DFT (PBE) predicts that MoPt$_{2}$Si$_{3}$ (Pmc2$_{1}$) has a mean density of states in a window of roughly ±0.4 eV centred on E$_{F}$ of 0.206 states/eV per atom.
DFT-LDA predicts that Mn3PtN (R-3m) has a mean density of states in a window of roughly ±0.4 eV centred on E$_{F}$ of 1.290 states/eV per atom and a largest atomic spin magnetic moment of 1.603 Bohr magnetons.
r2SCAN+rVV10 predicts that Sn4ZrSe9Te (P3m1) has a mean density of states in a window of roughly ±0.4 eV centred on E$_{F}$ of 0.118 states/eV per atom.
r2SCAN meta-GGA gives CSi$_{5}$ (P$\bar{6}$m2) (+1% biaxial strain in the (0001) plane, other dimensions held) a mean density of states in a window of roughly ±0.4 eV centred on E$_{F}$ of 0.096 states/eV per atom, a strain energy of 2.535 meV atom⁻¹ and a half-trace of the in-plane stress tensor (compression negative) of 2.448 GPa.
optB86b-vdW gives Mo3ReS8 (Pmm2) (-3% equibiaxial strain in (010)) a mean density of states in a window of roughly ±0.4 eV centred on E$_{F}$ of 0.218 states/eV per atom.
WC predicts that HfTi3Si8 (C222) (-1% biaxial strain in the (001) plane) has a mean density of states in a window of roughly ±0.4 eV centred on E$_{F}$ of 0.324 states/eV per atom.
r2SCAN meta-GGA gives Ni$_{5}$AuZn$_{6}$ (Pmmm) (+3% biaxial strain in the (100) plane) a mean density of states in a window of roughly ±0.4 eV centred on E$_{F}$ of 0.367 states/eV per atom.
DFT-LDA predicts that NbMo$_{3}$S$_{3}$Se$_{2}$Te$_{3}$ (Pm) (+2.25% uniaxial strain along [100]) (remark: doubtful) has a mean density of states in a window of roughly ±0.4 eV centred on E$_{F}$ of 0.279 states/eV per atom.